DFT results

## Lu2TaW2Si4 (P21/c)
PBE results
mean atomic volume: 16.6 A^3/atom

## K$_{2}$BiScTe$_{4}$ (P2/c)
HSE06 with spin-orbit coupling results
theoretical E$_{g}$: 1.48 eV

## FeMo$_{2}$O$_{4}$ (C2/m)
r²SCAN+U results
mean atomic volume: 12.3 A^3/atom

## ZrPdAl (P$\bar{6}$2m)
r2SCAN results
crystal density: 7.03 g/cm^3
energy relative to competing phases: -24 meV atom⁻¹
atomization energy per atom: 5.26 eV atom⁻¹
N(E$_{F}$): 0.30 per eV per atom